Calculated properties

We ran r2SCAN+U on MgTi3V5O16 (P1) and found that its Curie temperature is 108 K, its mean field temperature is 253 K, its Curie Weiss temperature is 193 K, its magnon bandwidth is 187 meV, its spin wave stiffness is 90 meV Å² and its exchange stiffness is 0.93 pJ/m. When Y2TaCo2 (Immm) is calculated with r²SCAN, the bulk modulus is 97 GPa. When MnPd5Pt6 (Immm) is calculated with r²SCAN, the mean Bader charge (Mn) is 1.10 e, the mean Bader charge (Pd) is 0.08 e and the mean Bader charge (Pt) is -0.25 e. When SrCrSeO6 (C2) is calculated with r²SCAN, the hole mass (along b) is 5.5 m_e, the hole mass (at 4° from the normal to the bc plane) is 11 m_e and the hole mass (at 4° from c) is 18 m_e. We ran r²SCAN on the 99Ru Mössbauer spectrum of RuLuH<sub>4</sub> (Ama2, orthorhombic) and found that its isomer shift against Ru metal (Ru) is -0.30 mm/s, its quadrupole coupling (Ru) is 0.19 mm/s, its field gradient Vzz (Ru) is 2.51 ×10²¹ V/m² and its field gradient's asymmetry (Ru) is 0.03. When Sn<sub>2</sub>GaCa (I4/mmm, tetragonal) is calculated with r²SCAN, the colour CIELAB (L*) is 91, the colour CIELAB (a*) is -3, the colour CIELAB (b*) is 3 and the colour CIELAB (C*) is 4. When ErMn2O5 (Pbam) is calculated with r2SCAN+U, the bulk over shear modulus is 1.93, the longitudinal sound speed is 6.66 km/s, the transverse sound speed is 3.68 km/s, the mean sound speed is 4.10 km/s, the Debye temperature is 554 K and the minimum lattice thermal conductivity is 1.6 W/(m K). When NiCoS4 (P21/c) is calculated with r²SCAN, the bulk modulus is 104 GPa. When La<sub>6</sub>As<sub>3</sub>P<sub>2</sub>S (C2/m, monoclinic) is calculated with r2SCAN+rVV10 (remark: metallic, and in good metals electrons carry most of the heat), the bulk over shear modulus is 1.65, the longitudinal sound speed is 4.94 km/s, the transverse sound speed is 2.86 km/s, the mean sound speed is 3.18 km/s, the Debye temperature is 311 K and the minimum lattice thermal conductivity is 0.64 W/(m K). When PuCa<sub>2</sub>SrSe<sub>4</sub> (P2/m, monoclinic) is calculated with r2SCAN+rVV10, the mean Bader basin volume (Sr) is 18.6 Å³, the mean Bader basin volume (Ca) is 14.0 Å³, the mean Bader basin volume (Pu) is 23.6 Å³ and the mean Bader basin volume (Se) is 36.5 Å³. We ran r2SCAN+U shifted to the HSE06 gap on Mn2O3Br (Pnma) and found that its refractive index at long wavelengths is 2.52, its electronic permittivity is 6.35, its refractive index at 589 nm is 2.84, its birefringence at long wavelengths is 0.204, its birefringence at 589 nm is 0.247 and its onset of direct absorption at 1 per μm is 1.85 eV. When Au<sub>2</sub>CoLa<sub>6</sub>N (P2<sub>1</sub>/c, monoclinic) is calculated with r²SCAN, the magnetic moment is 0.00 μB/atom. When Al<sub>4</sub>IrY (Cmcm, orthorhombic) is calculated with r²SCAN, the permittivity at 633 nm (ε1) is -4.1 and the permittivity at 633 nm (ε2) is 21. We ran r2SCAN+U on CrInCu<sub>2</sub>O<sub>4</sub> (P-3m1, trigonal) and found that its electrons per atom (filled shells, Cu 3d) is 9.6, its band centre from the valence band top (filled shells, Cu 3d) is -1.42 eV, its electrons per atom (filled shells, In 5s) is 0.5, its band centre from the valence band top (filled shells, In 5s) is -6.90 eV, its electrons per atom (filled shells, In 5p) is 0.7 and its band centre from the valence band top (filled shells, In 5p) is -5.21 eV. We ran r2SCAN+rVV10 on AgCeBaTe<sub>2</sub>Se (Cmcm, orthorhombic) and found that its mean Bader charge (Ag) is 0.07 e, its mean Bader charge (Ba) is 1.44 e, its mean Bader charge (Ce) is 1.72 e, its mean Bader charge (Te) is -1.06 e and its mean Bader charge (Se) is -1.10 e. When potassium copper phosphate (Cmce, orthorhombic) is calculated with r²SCAN, the electron mass (along a) is 4.4 m_e. When GaZn<sub>2</sub>Pd<sub>4</sub>Zr (P4/mmm, tetragonal) is calculated with r²SCAN, the interband ε2 (0.5 eV) is 38, the interband ε2 (0.75 eV) is 32, the interband ε2 (1 eV) is 23, the interband ε2 (1.25 eV) is 25, the interband ε2 (1.5 eV) is 15 and the interband ε2 (2 eV) is 12. When W<sub>3</sub>V<sub>8</sub>Ta (P3m1, trigonal) is calculated with r²SCAN, the plasma frequency is 3.24 eV, the rms Fermi velocity is 3.25 ×10⁵ m/s, the resistivity times mean free path is 16.1 ×10⁻¹⁶ Ω m², the lowest plasma frequency is 2.69 eV, the highest plasma frequency is 3.48 eV and the resistivity times mean free path along best axis is 14.7 ×10⁻¹⁶ Ω m². When CoMgBaF<sub>6</sub> (C2/c, monoclinic) is calculated with r2SCAN+U, the distance to the next valence band of its spin is 0.00 eV and the distance to the valence top of the other spin is 0.87 eV. When TaN<sub>3</sub>H<sub>9</sub>F<sub>5</sub> (P2<sub>1</sub>/c, monoclinic) is calculated with r2SCAN+rVV10 shifted to the HSE06 gap, the refractive index at 589 nm (perpendicular to the bc plane) is 1.59, the refractive index at 589 nm (along c) is 1.60 and the refractive index at 589 nm (along b) is 1.60. When Ti6Rh5Ge (Immm) is calculated with r²SCAN, the formation energy is -0.72 eV/atom. We ran r²SCAN on aluminum phosphate tridymite (P6<sub>3</sub>mc, hexagonal) and found that its electron density of states mass is 0.62 m_e, its effective density of conduction states at 300 K is 1.2e+19 per cm³, its distance to the next conduction band is 1.67 eV, its hole mass is 2.4 m_e, its hole density of states mass is 11 m_e and its effective density of valence states at 300 K is 8.8e+20 per cm³. We ran HSE06 on Ag<sub>3</sub>F<sub>4</sub> (I-42d, tetragonal) and found that its computed band gap is 1.49 eV. We ran r²SCAN on MnGdB<sub>4</sub> (Pbam, orthorhombic) and found that its magnetic moment is 0.85 μB/atom. When RbAuS<sub>2</sub>O<sub>8</sub> (P-1, triclinic) is calculated with r²SCAN, the mean Bader charge (Rb) is 0.92 e, the mean Bader charge (Au) is 1.32 e, the mean Bader charge (S) is 4.01 e and the mean Bader charge (O) is -1.28 e. When Ba2LaGaSe5 (P-1) is calculated with r2SCAN+rVV10, the field gradient Vzz (La) is 3.43 ×10²¹ V/m², the field gradient's asymmetry (La) is 0.30, the quadrupole coupling size (La) is 17.1 MHz, the highest NQR line (La) is 3.63 MHz, the field gradient Vzz (Ga) is -4.09 ×10²¹ V/m² and the field gradient's asymmetry (Ga) is 0.91. When BiAgYb (P6<sub>3</sub>mc, hexagonal) is calculated with r2SCAN+rVV10, the interband ε2 (3 eV) is 24 and the interband ε2 (5 eV) is 6.5. When SnCrRbO<sub>4</sub> (Pm, monoclinic) is calculated with r2SCAN+U, the electron mass (at 2° from a) is 0.42 m_e, the electron mass (along b) is 0.43 m_e and the electron mass (at 2° from the normal to the ab plane) is 0.71 m_e. When Ga<sub>3</sub>RuLa (Pm-3m, cubic) is calculated with r²SCAN, the electrons per atom (filled shells, Ga 4s) is 1.1, the band centre from the Fermi level (filled shells, Ga 4s) is -6.19 eV, the electrons per atom (filled shells, Ga 4p) is 2.0 and the band centre from the Fermi level (filled shells, Ga 4p) is -2.99 eV. When Bi4MnSe7 (Cm) is calculated with HSE06, the computed band gap is 1.31 eV. When CsTlThCl6 (P-31c) is calculated with r2SCAN+rVV10, the field gradient Vzz (Th) is 8.63 ×10²¹ V/m², the field gradient's asymmetry (Th) is 0.00, the quadrupole coupling size (Th) is 649 MHz, the highest NQR line (Th) is 195 MHz, the field gradient Vzz (Cl) is 3.37 ×10²¹ V/m² and the field gradient's asymmetry (Cl) is 0.63. When AcGaRuO6 (P-31c) is calculated with r²SCAN, the mean Bader basin volume (Ga) is 6.9 Å³, the mean Bader basin volume (Ac) is 22.5 Å³, the mean Bader basin volume (Ru) is 9.4 Å³ and the mean Bader basin volume (O) is 14.0 Å³.